First-principles data

[PBEsol] Sc2SiSb (space group Cmcm): volume = 21 Å³/atom